Formula  Space group  Theory  Formation energy [eV/atom]
Ti2SiAsTe2  P-4m2  r²SCAN+rVV10  -0.72
Ta2Cr2C3  C2/m  r²SCAN  -0.40